1. NbC (P6<sub>3</sub>/mmc), at the lattice parameters of NbN: WC (remark: doubtful) ⟨v<sub>F</sub>⟩ 4.421 10⁵ m/s
2. B2 MgPd, +2% biaxial strain parallel to (001), zero out-of-plane strain: DFT-LDA (remark: doubtful) ⟨v<sub>F</sub>⟩ 6.316 10⁵ m/s
3. L12 LuPt<sub>3</sub> (Pm-3m): DFT (PBEsol) (remark: doubtful) ⟨v<sub>F</sub>⟩ 3.967 10⁵ m/s
4. Au<sub>2</sub>CuIn (P3m1): DFT (PBE) ⟨v<sub>F</sub>⟩ 9.720 10⁵ m/s
5. L12-ordered Au<sub>3</sub>Ag: DFT-LDA ⟨v<sub>F</sub>⟩ 9.415 10⁵ m/s
6. hexagonal close-packed Re, +2.4% biaxial strain parallel to (0001), zero out-of-plane strain: DFT (PBEsol) (remark: doubtful) ⟨v<sub>F</sub>⟩ 4.543 10⁵ m/s
7. TiGe (P63/mmc): SCAN (remark: doubtful) ⟨v<sub>F</sub>⟩ 2.824 10⁵ m/s
8. hcp Y (P6<sub>3</sub>/mmc): DFT (PBEsol) (remark: doubtful) ⟨v<sub>F</sub>⟩ 2.651 10⁵ m/s